{"compound": "Zn2GeO4", "space_group": "R-3", "system": "Ga substituting for Ge, 1 in 6", "method": "DFT (PBEsol)", "total spin moment m_s of the cell [μ_B]": 0.999, "largest local magnetic moment (spin contribution) [μ_B]": 0.193}
{"compound": "monoclinic Ba2BiTaO6", "system": "chromium-on-bismuth substitution, 1-in-4 replacement", "method": "optPBE-vdW", "total spin moment m_s of the cell [μ_B]": 2.999, "largest local magnetic moment (spin contribution) [μ_B]": 2.732}
{"compound": "LiBaOH", "space_group": "No. 129", "system": "neutral hydrogen vacancy, 32-site supercell", "method": "DFT (PBEsol)", "total spin moment m_s of the cell [μ_B]": 1, "largest local magnetic moment (spin contribution) [μ_B]": 0.017}
{"compound": "MnHfF6", "space_group": "No. 225", "system": "niobium-on-hafnium substitution, 1-in-4 replacement", "method": "r2SCAN meta-GGA", "total spin moment m_s of the cell [μ_B]": 21, "largest local magnetic moment (spin contribution) [μ_B]": 4.445}
{"compound": "Ga3Al5PAs7", "space_group": "No. 6", "system": "neutral arsenic vacancy (site 7 of 7), 32-site supercell", "method": "SCAN+rVV10", "remark": "doubtful", "total spin moment m_s of the cell [μ_B]": 0.986}
{"compound": "Ga3Al5P7As", "space_group": "R3m", "system": "neutral Ga interstitial, 48-atom cell", "method": "DFT-LDA", "remark": "doubtful", "total spin moment m_s of the cell [μ_B]": 0.001, "largest local magnetic moment (spin contribution) [μ_B]": 0.000}
{"compound": "Cd2HgSe2Te", "space_group": "No. 156", "system": "antimony-on-tellurium substitution, 1-in-4 replacement", "method": "DFT (PBEsol)", "remark": "doubtful: the moment doesn't fit the electron count, so bands are partly filled on this k-mesh", "total spin moment m_s of the cell [μ_B]": 0.666, "largest local magnetic moment (spin contribution) [μ_B]": 0.129}
{"compound": "Mg2InAl3O8", "space_group": "C2/m", "system": "neutral Mg vacancy, 28-atom cell", "method": "AM05", "total spin moment m_s of the cell [μ_B]": 2, "largest local magnetic moment (spin contribution) [μ_B]": 0.445}
{"compound": "Li2O (dilithium oxide)", "space_group": "No. 225", "system": "tin-on-lithium substitution, with 3.12% tin", "method": "SCAN+rVV10", "total spin moment m_s of the cell [μ_B]": 1, "largest local magnetic moment (spin contribution) [μ_B]": 0.252}
{"compound": "D03 triiron aluminide", "system": "zinc-on-iron substitution (next to 8 Fe), 1-in-24 replacement", "method": "BEEF-vdW", "remark": "doubtful", "total spin moment m_s of the cell [μ_B]": 47.09}
{"compound": "Zn25Fe2Se27", "space_group": "No. 119", "system": "middle impurity pair", "method": "r2SCAN+rVV10", "total spin moment m_s of the cell [μ_B]": 8, "largest local magnetic moment (spin contribution) [μ_B]": 3.437}
{"compound": "TiSi2-type RuAl2", "system": "strontium-on-ruthenium substitution, 1-in-8 replacement", "method": "DFT (PBEsol)", "remark": "doubtful", "total spin moment m_s of the cell [μ_B]": 0.179, "largest local magnetic moment (spin contribution) [μ_B]": 0.015}